DFT results

r2SCAN+rVV10 predicts that pyrite-type magnesium peroxide has an enthalpy of formation of -1.93 eV atom⁻¹. When it is measured, the formation enthalpy is -148.9 kcal/mol (298 K).

r2SCAN+U gives MgV2O2(PO4)2 in C2/m an enthalpy of formation of -2.61 eV atom⁻¹.

r²SCAN gives Ba4Sb3 in No. 220 an enthalpy of formation of -1.27 eV atom⁻¹.

r²SCAN gives Ag3NiSeF3 in P63 an enthalpy of formation of -1.18 eV atom⁻¹.

r2SCAN+rVV10 gives Hf3Sn2Se8 in No. 166 an enthalpy of formation of -1.17 eV atom⁻¹.

r²SCAN gives Ra2ScNbO6 in No. 28 an enthalpy of formation of -3.29 eV atom⁻¹.

r²SCAN predicts that CoPd in Pm-3m has an enthalpy of formation of 0.07 eV atom⁻¹.

r²SCAN predicts that L21 Fe2VGa (no spin) has an enthalpy of formation of -0.13 eV atom⁻¹.

r²SCAN predicts that BeVO2(AsO4) in No. 1 has an enthalpy of formation of -2.13 eV atom⁻¹.

r²SCAN predicts that NaLaTa2O7 in No. 119 has an enthalpy of formation of -3.18 eV atom⁻¹.

r2SCAN+rVV10 predicts that vacancy-ordered double perovskite potassium hexachlorotitanate has an enthalpy of formation of -2.15 eV atom⁻¹. As measured, it has a formation enthalpy of -1747 kJ/mol, or -2.012 eV/atom.

r²SCAN gives rubidium metaborate (RbBO2) in No. 167 an enthalpy of formation of -2.44 eV atom⁻¹. When it is measured, the formation enthalpy is -232 kcal/mol (298 K).